Formula & Space group & System & Theory & Remark & Result \\
\hline
WSeTe & Pm & - & rVV10 & - & formation enthalpy -0.2 eV/atom \\
ordered SrRu$_2$Si$_{1.5}$Ge$_{0.5}$ & Amm2 & - & PET-OMat-S (machine-learned potential) & - & bulk modulus B 72 GPa \\
SrCuGa3 & I4mm & - & r2SCAN & - & formation enthalpy -0.4 eV/atom \\
SrZnSi$_2$N$_4$ & I-4 & on the lattice of CaZnSi2N4 & r2SCAN & - & calculated band gap 2.7 eV \\
V$_2$AlC MAX phase & - & -0.5% biaxial strain in the (11-20) plane & HSE06 & - & lowest zone-centre optic mode frequency (negative when imaginary) 116.9 1/cm \\
RhPt$_5$ & C2/m & - & AM05 & doubtful: it includes the strain energy of another functional's geometry & formation enthalpy 0.0 eV/atom \\
SrPdH4 & Immm & +4.5% shear strain between [001] and [100] & evGW0@PBEsol & - & calculated direct band gap 3.239 eV \\
YScAlN$_3$ & P3m1 & +1% uniaxial strain along [0001] & PBEsol & - & E$_{strained}$ − E$_{unstrained}$ 1.318 meV per atom; stress along the uniaxial loading direction (positive for tension) 3.921 GPa \\